Simulation summary

ordered Rb2Sn0.5Ge0.5Se3 (P1, triclinic) by r²SCAN+rVV10 shifted to the HSE06 gap => refractive index at long wavelengths 2.10, electronic permittivity 4.41, refractive index at 589 nm 2.23, birefringence at long wavelengths 0.121, birefringence at 589 nm 0.132, Abbe number 9.8
AgPt12Zn3 (P4/mmm, tetragonal) by r2SCAN => calculated band gap with spin-orbit coupling 0.00 eV